- Ta8NbWC10 [P2/m]: DFT-r2SCAN density of electronic states g(E) within roughly 0.4 eV on either side of the Fermi level 0.333 states/eV per atom, energy of mixing ΔE$_{mix}$ (reference states: Ta$_4$NbC$_5$ and Ta$_4$WC$_5$, both in space group R$\bar{3}$m) -2.454 meV/atom
- GeSi$_3$C$_3$Sn [P3m1], under -1.5% of biaxial strain in the (0001) plane (on the ordered crystal's own axes): DFT-PBE (remark: doubtful) density of electronic states g(E) within roughly 0.4 eV on either side of the Fermi level 0.178 states/eV per atom
- Ga$_6$PAs$_3$Sb$_2$ [Cm], substitutional S on the As site (6-fold site), 16.7% S: DFT-PBEsol density of electronic states g(E) within roughly 0.4 eV on either side of the Fermi level 0.334 states/eV per atom
- Mn$_3$Co$_3$Ge$_2$ [Amm2], substitutional Zn on the Ge site (site 2 of 2), 12.5% Zn: DFT-PBE density of electronic states g(E) within roughly 0.4 eV on either side of the Fermi level 1.151 states/eV per atom, spin polarization ratio near the Fermi energy -16.65 %, net magnetic moment of the simulation cell (spin only) 35.43 μ_B, largest on-site spin moment 2.006 μ_B
- Pt$_3$Se$_4$S$_2$ [R3]: DFT-PBE density of electronic states g(E) within roughly 0.4 eV on either side of the Fermi level 0.206 states/eV per atom
- MoSiC$_2$ [P3m1]: r²SCAN+rVV10 density of electronic states g(E) within roughly 0.4 eV on either side of the Fermi level 0.391 states/eV per atom
- GeSi$_3$C [P1], substitutional S on the C site (next to 3 Ge and 1 Si), 1 in 6: GFN1-xTB (tight binding) density of electronic states g(E) within roughly 0.4 eV on either side of the Fermi level 0.167 states/eV per atom
- WTiIr$_2$O$_8$ [Immm], neutral vacant O site (next to 2 Ir and 1 W), 24-atom cell: DFT-r2SCAN density of electronic states g(E) within roughly 0.4 eV on either side of the Fermi level 0.261 states/eV per atom